Calculated properties

Compound & Space group & Method & Remark & Result \\
\hline
LiYCu$_{2}$P$_{2}$ & P$\bar{3}$m1 & r²SCAN + spin-orbit coupling & The undoped crystal's own electrons and holes change the coefficient by 10 μV/K or more up to 10²⁰ per cm³ at 300 K, up to 10²¹ at 600 K and up to 10²¹ at 900 K, and the second set's often at heavier doping and lower temperature too. Those values, of which some even have their sign reversed, hang on the overlap, and on giving electrons and holes the same relaxation time. r2SCAN can close a real gap. HSE06 gives these bands no gap & undoped Seebeck coefficient (300 K) -8 μV/K; undoped Seebeck coefficient (600 K) -13 μV/K; undoped Seebeck coefficient (900 K) -13 μV/K \\
Ba$_{2}$CdAs$_{2}$ & Cmc2$_{1}$ & HSE06 + spin-orbit coupling & - & undoped Seebeck coefficient (a, 600 K) -52 μV/K; undoped Seebeck coefficient (a, 900 K) -87 μV/K; undoped Seebeck coefficient (b, 600 K) -600 μV/K; undoped Seebeck coefficient (b, 900 K) -403 μV/K; undoped Seebeck coefficient (c, 600 K) -709 μV/K; undoped Seebeck coefficient (c, 900 K) -479 μV/K \\
Bi$_{2}$MgSe$_{4}$ & R$\bar{3}$m & r²SCAN + spin-orbit coupling & The undoped crystal's own electrons and holes change the coefficient by 10 μV/K or more up to 10¹⁸ per cm³ at 600 K and up to 10¹⁹ at 900 K, and the second set's often at heavier doping and lower temperature too. Those values, of which some even have their sign reversed, hang on the gap, and on giving electrons and holes the same relaxation time. r2SCAN usually makes a gap too narrow. HSE06 gives these bands a gap of 0.51 eV & undoped Seebeck coefficient (300 K) -264 μV/K; undoped Seebeck coefficient (600 K) -155 μV/K; undoped Seebeck coefficient (900 K) -111 μV/K \\
PtSnS$_{4}$ & C2/m & r²SCAN + spin-orbit coupling & - & undoped Seebeck coefficient (900 K) -29 μV/K \\
Ti$_{3}$B$_{4}$ & Immm & HSE06 + spin-orbit coupling & - & undoped Seebeck coefficient (a, 300 K) -2 μV/K; undoped Seebeck coefficient (a, 600 K) -3 μV/K; undoped Seebeck coefficient (a, 900 K) -4 μV/K; undoped Seebeck coefficient (b, 300 K) -1 μV/K; undoped Seebeck coefficient (b, 600 K) -4 μV/K; undoped Seebeck coefficient (b, 900 K) -7 μV/K \\
Ba7Bi4O & C2/m & r²SCAN + spin-orbit coupling & The undoped crystal's own electrons and holes change the coefficient by 10 μV/K or more up to 10¹⁸ per cm³ at 600 K and up to 10¹⁹ at 900 K, and the second set's often at heavier doping and lower temperature too. Those values, of which some even have their sign reversed, hang on the gap, and on giving electrons and holes the same relaxation time. r2SCAN usually makes a gap too narrow. HSE06 gives these bands a gap of 1.09 eV & undoped Seebeck coefficient (600 K) -528 μV/K; undoped Seebeck coefficient (900 K) -414 μV/K \\
Ag$_{2}$SnTeS$_{2}$ & Cmc2$_{1}$ & HSE06 + spin-orbit coupling & - & undoped Seebeck coefficient (600 K) -602 μV/K; undoped Seebeck coefficient (900 K) -397 μV/K \\
W$_{3}$Te$_{2}$Se$_{4}$ & P$\bar{6}$m2 & r²SCAN + spin-orbit coupling & The undoped crystal's own electrons and holes change the coefficient by 10 μV/K or more up to 10¹⁸ per cm³ at 600 K and up to 10¹⁹ at 900 K, and the second set's often at heavier doping and lower temperature too. Those values, of which some even have their sign reversed, hang on the gap, and on giving electrons and holes the same relaxation time. r2SCAN usually makes a gap too narrow. HSE06 gives these bands a gap of 0.77 eV & undoped Seebeck coefficient (a, 300 K) -233 μV/K; undoped Seebeck coefficient (a, 600 K) -209 μV/K; undoped Seebeck coefficient (a, 900 K) -207 μV/K \\